Computed values

[ωB97X-D3(BJ)] transition state of the gas-phase protolysis Ti(N(CH3)2)3Cp + HI → Ti(N(CH3)2)3I + CpH, along the singlet reaction coordinate: magnitude of ν_imag = 52 1/cm, Hirshfeld partial charge summed over the first reactant's atoms = 0.61 e
[ωB97X-D3(BJ)] transition state of the gas-phase ligand exchange Mo(N(CH3)2)4 + AlH3 → MoH(N(CH3)2)3 + AlH2(N(CH3)2), step 2 of 2 on the singlet surface: magnitude of ν_imag = 71 1/cm, Mo–Al distance for the extra bond between the two reactants = 2.77 Å, order of the additional molybdenum-aluminum bond between the two reacting species from Mayer analysis = 0.35, Hirshfeld partial charge summed over the first reactant's atoms = 0.20 e
[ωB97X-D3(BJ)] transition state of the gas-phase reaction MoCp2 + SiH3NHSiH3 → MoH(N(SiH3)2)Cp2, triplet path; second reactant: a molecular model of an imide bridge; surface modeled: silicon nitride: magnitude of ν_imag = 854 1/cm, Hirshfeld partial charge summed over the first reactant's atoms = 0.53 e, sum of atomic spin populations over the first reactant = 1.76
[ωB97X-D3(BJ)] transition state for the gas-phase protolysis reaction Ti(CH3)Cl3 + H2O2 → Ti(CH3)(OOH)Cl2 + HCl, along the singlet reaction coordinate: magnitude of ν_imag = 554 1/cm, Hirshfeld partial charge summed over the first reactant's atoms = -0.09 e
[ωB97X-D3(BJ)] transition state of the gas-phase reaction Ru(cyclo[CHCHCHCHN])(EtCp) + C6H5OH → Ru(OC6H5)(cyclo[CHCHCHCHN]) + EtCpH, singlet path; second reactant: a molecular model of a phenolic hydroxyl; surface modeled: an oxidised carbon mask, or a resist; EtCpH: 1-ethylcyclopentadiene: magnitude of ν_imag = 1262 1/cm, Hirshfeld partial charge summed over the first reactant's atoms = 0.13 e
[ωB97X-D3(BJ)] transition state for gas-phase oxidative addition of CH3CH2I to RhH(CO)3 to give RhH(C2H5)I(CO)3, along the singlet reaction coordinate: magnitude of ν_imag = 476 1/cm, Hirshfeld partial charge summed over the first reactant's atoms = 0.02 e
[ωB97X-D3(BJ)] MoO2Cl2 + In(CH3)3 → MoO2(CH3)Cl + In(CH3)2Cl ligand-exchange transition state in the gas phase, along the singlet reaction coordinate: magnitude of ν_imag = 120 1/cm, O–In distance for the extra bond between the two reactants = 2.39 Å, order of the additional oxygen-indium bond between the two reacting species from Mayer analysis = 0.13, Hirshfeld partial charge summed over the first reactant's atoms = 0.03 e
[ωB97X-D3(BJ)] the transition state of the gas-phase ligand exchange Ir(acac)(cod) + TiCl4 → Ir(cod)Cl + Ti(acac)Cl3, singlet path, step 2 of 2; acac: acetylacetonate, cod: 1,5-cyclooctadiene: magnitude of ν_imag = 34 1/cm, Ir–Ti distance for the extra bond between the two reactants = 3.41 Å, order of the additional iridium-titanium bond between the two reacting species from Mayer analysis = 0.14, Hirshfeld partial charge summed over the first reactant's atoms = 0.22 e
[B3LYP-D4/C-PCM] first saddle point on the reaction path for In–O bond rupture by NH3 in water-solvated In(OH)2(H2O)-OIn(OH)2(H2O) (cluster model for In2O3), 3 further explicit waters, etchant at 1 mol/L, a path on which the metal first binds the new group; at this point: In-N forms: magnitude of the imaginary frequency ν‡ = 124 1/cm, angle of the bond being formed to the leaving-group bond = 64 degrees
[ωB97X-D3(BJ)] transition state of the gas-phase ligand exchange Ir(Me-amd)(CO)2 + SiH2Cl2 → IrCl(CO)2 + SiH2ClN(C(CH3)(NCH3))(CH3), singlet path; Me-amd: N,N'-dimethylacetamidinate: magnitude of ν_imag = 69 1/cm, Hirshfeld partial charge summed over the first reactant's atoms = 0.43 e
[ωB97X-D3(BJ)] the transition state of the gas-phase ligand exchange Ir(acac)3 + AlH3 → IrH(acac)2 + AlH2(acac), singlet path; acac: acetylacetonate: magnitude of ν_imag = 110 1/cm, Ir–Al distance for the extra bond between the two reactants = 2.69 Å, order of the additional iridium-aluminum bond between the two reacting species from Mayer analysis = 0.37, C–Al distance for the extra bond between the two reactants = 2.07 Å, order of the additional carbon-aluminum bond between the two reacting species from Mayer analysis = 0.69, Hirshfeld partial charge summed over the first reactant's atoms = 0.15 e
[ωB97X-D3(BJ)] the transition state of the gas-phase protolysis Pt(acac)2 + (CH3)2NNH2 → Pt(CH3N(CH3)NH)(acac) + Hacac, singlet path; Hacac: acetylacetone (enol), acac: acetylacetonate: magnitude of ν_imag = 142 1/cm, Pt–H distance for the extra bond between the two reactants = 2.18 Å, order of the additional platinum-hydrogen bond between the two reacting species from Mayer analysis = 0.18, Hirshfeld partial charge summed over the first reactant's atoms = 0.15 e